We ran PBEsol on the band of the bend of CH bonded to two C and Hf (mixed with the C-C stretch of CH bonded to two C and Hf; the highest in wavenumber of 6 such; 2 modes per cell) at the reacting site after the step O-Hf(C5H5)(NMe2)2* → O-HfH(C5H5)(NMe2)* + MeN=CH2 (earlier: HfCp(NMe2)3 binds at O-H and loses NMe2 as HNMe2) on α-cristobalite SiO2(101) with 4.9 single silanols per nm² (1.6 nm² cell) (remark: not checked against measurements; the product may have lower forms) and found that its infrared intensity per cell for polarization perpendicular to the surface is 0.0 km/mol.

When the band of the Si-H stretch of SiH2 bonded to C and Si (2 modes per cell) at the reacting site after the step SiH3CH3(g) → SiH2CH3* + H* (at the two atoms of one dimer (bare Si and bare Si)) on bare Si(001) slab with the (2×1) reconstruction (2.4 nm² cell) is calculated with PBEsol (remark: not checked against measurements; the product may have lower forms), the infrared intensity per cell for polarization perpendicular to the surface is 11 km/mol.